Calculated properties

[AFQMC on cohesion (with the RPA's size correction)] monoclinic Li3Ca2SbO6 (space group C2/m): AFQMC cohesive energy = 4.74 eV/atom, fraction of the cohesive energy due to electron correlation = 39 %
[r2SCAN] orthorhombic Ti2NbMo (space group Pmmm): formation energy per atom = -0.01 eV/atom
[r2SCAN] orthorhombic MgInZrN3 (space group Imm2): density = 6.38 g/cm³, ΔE vs. competing phases = 105 meV/atom, atomization energy per atom = 5.03 eV/atom
[r²SCAN+U] ZrTi2O5 (space group P2/c): magnetization M = 0.00 μB/atom
[r²SCAN+rVV10] cubic Cu2P (space group Fm-3m): formation energy per atom = -0.12 eV/atom
[r2SCAN] NaCoH4 (space group P4/mmm): formation energy per atom = -0.02 eV/atom
[r²SCAN+rVV10] monoclinic Sr3WP4 (space group P21/c): magnetization M = 0.00 μB/atom
[r2SCAN] orthorhombic Cr4AlB4 (space group Immm): shear modulus of elasticity = 215 GPa, Young's modulus of elasticity = 498 GPa
[r2SCAN] rhombohedral Th2AsS (space group R-3m): bulk elastic modulus = 113 GPa
[r²SCANh] monoclinic NiFeHTeO6 (space group P21): formation energy per atom = -1.32 eV/atom
[r2SCAN] hexagonal Mg3B6C8 (space group P63): mean atomic volume = 9.7 Å³ per atom
[r²SCAN+U] monoclinic Cu3Al2CrO6 (space group C2/m): shear modulus of elasticity = 73 GPa, Young's modulus of elasticity = 193 GPa